With BEEF-vdW on rev-vdW-DF2 geometries, we obtain for an ordered monolayer of the silanetriol C12H25F3O3Si (O-H* + R-Si(OH)3 → O-Si(OH)2R* + H2O, R = 12,12,12-trifluorododecyl) on OH/NH-terminated β-Si3N4(0001) (6.0 and 6.0 nm⁻², respectively) (packing density 4 molecules/nm², 2 per supercell) (remark: not checked against measurements; the silanes aren't cross-linked; the uncoated surface has a lower, rebuilt form) a grafting energy per molecule from the vapour onto the ungrafted surface (favourable when negative) of -0.81 eV.
With optB88-vdW on rev-vdW-DF2 geometries, we obtain for an ordered monolayer of the alcohol C12H26O (R-OH → RO* + H*, R = dodecyl, H* on a surface anion) on bare α-Al2O3(1-102) slab (packing density 2.74 molecules/nm², 2 per supercell) (remark: not checked against measurements) a grafting energy per molecule from the vapour onto the ungrafted surface (favourable when negative) of -3.07 eV.
Calculations on an ordered monolayer of the phosphonic acid C8H19O3P (R-PO(OH)2 → RPO3* + H2, R = octyl) on clean Pt(111) (packing density 4.28 molecules/nm², 2 per supercell) with r²SCAN+rVV10 on rev-vdW-DF2 geometries (remark: not checked against measurements) yield a grafting energy per molecule from the vapour onto the ungrafted surface (favourable when negative) of -0.66 eV and a bare-surface work function Φ0 of 5.84 eV.
Calculations on an ordered monolayer of the phosphonic acid C6H7O3P (R-PO(OH)2 → RPO3H* + H*, R = phenyl, H* on a surface anion) on clean h-La2O3(0001) surface (packing density 2.99 molecules/nm², 2 per supercell) with rev-vdW-DF2 (remark: not checked against measurements; protons moved, so the layer isn't quite the equation's product; includes a rearrangement of the surface) yield a grafting energy per molecule from the vapour onto the ungrafted surface (favourable when negative) of -3.85 eV and an energy change per unit area on reaction of the gas with the uncoated surface (negative if energy is released) of -11.5 eV/nm².
With optB88-vdW on rev-vdW-DF2 geometries, we obtain for an ordered monolayer of the carboxylic acid C12H25NO2 (R-COOH → RCOO* + H*, R = 11-aminoundecyl, H* on a surface anion) on clean GaN(10-10) surface (packing density 4.06 molecules/nm², 2 per supercell) (remark: not checked against measurements) a grafting energy per molecule from the vapour onto the ungrafted surface (favourable when negative) of -4.51 eV.
With rev-vdW-DF2, we obtain for an ordered monolayer of the thiol C8H18S (R-SH → RS* + H*, R = octyl, H* on a surface anion) on clean β-Ga2O3 (010) surface (packing density 2.91 molecules/nm², 2 per supercell) (remark: not checked against measurements; the uncoated surface has a lower, rebuilt form) a grafting energy per molecule from the vapour onto the ungrafted surface (favourable when negative) of -2.82 eV and an energy change per unit area on reaction of the gas with the uncoated surface (negative if energy is released) of -8.2 eV/nm².
Calculations on an ordered monolayer of the phosphonic acid C6H2F5O3P (R-PO(OH)2 → RPO3H* + ½ H2, R = pentafluorophenyl) on clean RuAl(110) surface (packing density 2.66 molecules/nm², 1 per supercell) with r²SCAN+rVV10 on rev-vdW-DF2 geometries (remark: not checked against measurements; r2SCAN+rVV10's magnetism here may be an artefact) yield a grafting energy per molecule from the vapour onto the ungrafted surface (favourable when negative) of -2.26 eV and a bare-surface work function Φ0 of 4.81 eV.
Calculations on an ordered monolayer of the amine C12H27N (R-NH2 → RNH2*, R = dodecyl) on clean Re(0001) (packing density 4.36 molecules/nm², 2 per supercell) with rev-vdW-DF2 (remark: not checked against measurements) yield a grafting energy per molecule from the vapour onto the ungrafted surface (favourable when negative) of -1.93 eV, an energy change per unit area on reaction of the gas with the uncoated surface (negative if energy is released) of -8.4 eV/nm² and a bare-surface work function Φ0 of 5.29 eV.
With BEEF-vdW on rev-vdW-DF2 geometries, we obtain for an ordered monolayer of the carboxylic acid C3H6O2 (R-COOH → RCOO* + H*, R = ethyl, H* on a surface anion) on clean AlN(10-10) surface (packing density 3.24 molecules/nm², 1 per supercell) (remark: not checked against measurements) a grafting energy per molecule from the vapour onto the ungrafted surface (favourable when negative) of -4.43 eV.
With optB88-vdW on rev-vdW-DF2 geometries, we obtain for an ordered monolayer of the phosphonic acid C10H6F17O3P (R-PO(OH)2 → RPO3H* + H*, R = 1H,1H,2H,2H-perfluorodecyl, H* on a surface anion) on bare rutile GeO2(110) (2.24 molecules per nm², 2 per cell) (remark: not checked against measurements; sensitive to the slab's thickness; protons moved, so the layer isn't quite the equation's product) a grafting energy per molecule from the vapour onto the ungrafted surface (favourable when negative) of -4.16 eV.
Calculations on an ordered monolayer of the alcohol C10H5F17O (R-OH → RO* + H*, R = 1H,1H,2H,2H-perfluorodecyl, H* on a surface anion) on unmodified ZrO2(001) in the monoclinic phase (packing density 2.48 molecules/nm², 2 per supercell) with rev-vdW-DF2 (remark: not checked against measurements; the surface may rebuild to a lower form) yield a grafting energy per molecule from the vapour onto the ungrafted surface (favourable when negative) of -2.74 eV and an energy change per unit area on reaction of the gas with the uncoated surface (negative if energy is released) of -6.8 eV/nm².
With optB88-vdW on rev-vdW-DF2 geometries, we obtain for an ordered monolayer of the aminosilane C12H29NSi (O-H* + R-SiMe2(NMe2) → O-SiMe2R* + HNMe2, R = octyl) on (0001) face of 4H-SiC fully covered with OH, one on each surface Si atom (packing density 2.44 molecules/nm², 1 per supercell) (remark: not checked against measurements; on the hexagonally stacked one of this polytype's two terraces) a grafting energy per molecule from the vapour onto the ungrafted surface (favourable when negative) of -0.91 eV.
Calculations on an ordered monolayer of the thiol C4H10S (R-SH → RS* + H*, R = butyl, H* on a surface anion) on bare tetragonal SrTiO3(001), TiO2-ended (3.3 molecules per nm², 1 per cell) with rev-vdW-DF2 (remark: not checked against measurements) yield a grafting energy per molecule from the vapour onto the ungrafted surface (favourable when negative) of -1.29 eV and an energy change per unit area on reaction of the gas with the uncoated surface (negative if energy is released) of -4.3 eV/nm².
With BEEF-vdW on rev-vdW-DF2 geometries, we obtain for an ordered monolayer of the thiol C6H6S (R-SH → RS* + ½ H2, R = phenyl) on clean Ru(0001) (packing density 3.17 molecules/nm², 1 per supercell) (remark: not checked against measurements; a ring has leant over, and binds through its carbons) a grafting energy per molecule from the vapour onto the ungrafted surface (favourable when negative) of -1.67 eV.
With rev-vdW-DF2, we obtain for an ordered monolayer of the carboxylic acid C8H8O2 (R-COOH → RCOO* + H*, R = benzyl, H* on a surface anion) on bare wurtzite ZnO(10-10) (3.98 molecules per nm², 2 per cell) (remark: not checked against measurements) a grafting energy per molecule from the vapour onto the ungrafted surface (favourable when negative) of -2.47 eV and an energy change per unit area on reaction of the gas with the uncoated surface (negative if energy is released) of -9.8 eV/nm².
With rev-vdW-DF2, we obtain for an ordered monolayer of the carboxylic acid C9H18O2 (R-COOH → RCOO* + ½ H2, R = octyl) on bare Ti(0001) (3.85 molecules per nm², 2 per cell) (remark: not checked against measurements; r2SCAN+rVV10's magnetism here may be an artefact; a carboxylate has bent over, and binds through its carbon too; without spin, though the layer may be magnetic) a grafting energy per molecule from the vapour onto the ungrafted surface (favourable when negative) of -5.51 eV and an energy change per unit area on reaction of the gas with the uncoated surface (negative if energy is released) of -21.2 eV/nm².
With optB88-vdW on rev-vdW-DF2 geometries, we obtain for an ordered monolayer of the phosphonic acid C12H24F3O3P (R-PO(OH)2 → RPO3H* + ½ H2, R = 12,12,12-trifluorododecyl) on bare NiAl(110) (4.33 molecules per nm², 1 per cell) (remark: not checked against measurements) a grafting energy per molecule from the vapour onto the ungrafted surface (favourable when negative) of -3.92 eV.
With BEEF-vdW on rev-vdW-DF2 geometries, we obtain for an ordered monolayer of the alkyne C14H26 (R-C≡CH → RCC* + ½ H2, R = dodecyl) on clean Au(111) (packing density 4.58 molecules/nm², 1 per supercell) (remark: not checked against measurements; without the herringbone reconstruction) a grafting energy per molecule from the vapour onto the ungrafted surface (favourable when negative) of -0.01 eV and a bare-surface work function Φ0 of 5.34 eV.
With BEEF-vdW on rev-vdW-DF2 geometries, we obtain for an ordered monolayer of the carboxylic acid C12H22O2 (R-COOH → RCOO* + ½ H2, R = undec-10-enyl) on clean Ir(111) (packing density 5.24 molecules/nm², 1 per supercell) (remark: not checked against measurements; a thicker slab probably binds a little more strongly) a grafting energy per molecule from the vapour onto the ungrafted surface (favourable when negative) of -1.00 eV.
With BEEF-vdW on rev-vdW-DF2 geometries, we obtain for an ordered monolayer of the thiol C11H22S (R-SH → RS* + H*, R = undec-10-enyl, H* on a surface anion) on bare rutile SnO2(110) (4.66 molecules per nm², 2 per cell) (remark: not checked against measurements; sensitive to the slab's thickness) a grafting energy per molecule from the vapour onto the ungrafted surface (favourable when negative) of -1.50 eV.
Calculations on an ordered monolayer of the thiol C4H10S (R-SH → RS* + ½ H2, R = butyl) on bare TiC(100) (4.29 molecules per nm², 2 per cell) with rev-vdW-DF2 (remark: not checked against measurements) yield a grafting energy per molecule from the vapour onto the ungrafted surface (favourable when negative) of -0.96 eV, an energy change per unit area on reaction of the gas with the uncoated surface (negative if energy is released) of -4.1 eV/nm² and a bare-surface work function Φ0 of 4.70 eV.
Calculations on an ordered monolayer of the carboxylic acid C13H23F3O2 (R-COOH → RCOO* + ½ H2, R = 12,12,12-trifluorododecyl) on clean Rh(111) (packing density 4.02 molecules/nm², 1 per supercell) with BEEF-vdW on rev-vdW-DF2 geometries (remark: not checked against measurements) yield a grafting energy per molecule from the vapour onto the ungrafted surface (favourable when negative) of -1.48 eV and a bare-surface work function Φ0 of 5.36 eV.
With r²SCAN+rVV10 on rev-vdW-DF2 geometries, we obtain for an ordered monolayer of the alkyne C14H26 (R-C≡CH → RCC* + ½ H2, R = dodecyl) on clean Ta(110) (packing density 5.21 molecules/nm², 2 per supercell) (remark: not checked against measurements) a grafting energy per molecule from the vapour onto the ungrafted surface (favourable when negative) of -5.16 eV and a bare-surface work function Φ0 of 5.00 eV.
With BEEF-vdW on rev-vdW-DF2 geometries, we obtain for an ordered monolayer of the alkyne C8H6 (Si-H* + R-C≡CH → Si-CH=CHR*, R = phenyl) on H-terminated Si(110) (one H per surface Si atom) (packing density 4.79 molecules/nm², 2 per supercell) (remark: not checked against measurements) a grafting energy per molecule from the vapour onto the ungrafted surface (favourable when negative) of -2.05 eV.